| Compound | Space group | Theory | Remark | Surface energy per unit area [J m-2] |
|---|---|---|---|---|
| zinc-blende boron monophosphide(2 1 1) surface | - | r2SCAN+rVV10 | may be polar | 2.67 |
| In₆Ir₃Te(1 1 1) surface | Fmm2 | r²SCAN | - | 1.02 |